Simulation summary

Formula & Space group & Functional & Birefringence & Refractive index \\
\hline
HfV2O6 & C2/m & HSE06, on the structure from r2SCAN+U, of the electrons alone, at long wavelengths & 0.134 & 2.022 \\